Simulation summary

* Ba3Mo4Ir2P6 (I4/mmm): PBE density 7.28 g/cm³, formation energy ΔE_cp relative to the most competing phases 63 meV atom⁻¹, E_coh 5.17 eV per atom, Fermi-level density of states 0.53 per eV per atom
* BaSrAl6 (Pmm2): r2SCAN density 3.20 g/cm³, formation energy ΔE_cp relative to the most competing phases 24 meV atom⁻¹, E_coh 3.44 eV per atom, Fermi-level density of states 0.39 per eV per atom
* La2Th3N5 (I4/mmm): r2SCAN+rVV10 density 9.86 g/cm³, formation energy ΔE_cp relative to the most competing phases 33 meV atom⁻¹, E_coh 6.91 eV per atom, Fermi-level density of states 0.31 per eV per atom
* Ca1 Hf1 O5 Si1 (C2/c): r2SCAN density 5.35 g/cm³, formation energy ΔE_cp relative to the most competing phases 7 meV atom⁻¹, E_coh 6.88 eV per atom
* Ag1 La1 Pb1 (P-62m): r2SCAN density 9.10 g/cm³, formation energy ΔE_cp relative to the most competing phases 49 meV atom⁻¹, E_coh 3.78 eV per atom, Fermi-level density of states 0.10 per eV per atom
* UAs2 (P4/nmm): r2SCAN density 9.80 g/cm³, formation energy ΔE_cp relative to the most competing phases -50 meV atom⁻¹, E_coh 4.62 eV per atom, Fermi-level density of states 0.46 per eV per atom
* B2 YRh: r2SCAN+rVV10 density 8.09 g/cm³, formation energy ΔE_cp relative to the most competing phases -87 meV atom⁻¹, E_coh 5.95 eV per atom, Fermi-level density of states 0.43 per eV per atom
* F1 O5 Ta1 U1 (P21/m): r2SCAN+rVV10 density 7.14 g/cm³, formation energy ΔE_cp relative to the most competing phases 108 meV atom⁻¹, E_coh 6.85 eV per atom
* Bi1 Mg1 O5 V1 (P21/c): r2SCAN density 5.44 g/cm³, formation energy ΔE_cp relative to the most competing phases -19 meV atom⁻¹, E_coh 5.22 eV per atom [measured: density 5.455 g/cm³ (powder, calculated from X-ray cell, X-ray diffraction)]
* Ge1 La1 Ti1 (I4/mmm): r2SCAN+rVV10 density 6.07 g/cm³, formation energy ΔE_cp relative to the most competing phases 8 meV atom⁻¹, E_coh 5.14 eV per atom, Fermi-level density of states 0.50 per eV per atom
* CsCl-type RuAl: r2SCAN density 8.03 g/cm³, formation energy ΔE_cp relative to the most competing phases -75 meV atom⁻¹, E_coh 5.66 eV per atom, Fermi-level density of states 0.77 per eV per atom [measured: density 7.87 g/cm³ (CsCl type (B2), theoretical density)]
* Au2 Ba1 Ge2 La1 (P-3m1): PBE density 8.51 g/cm³, E_coh 4.06 eV per atom, Fermi-level density of states 0.60 per eV per atom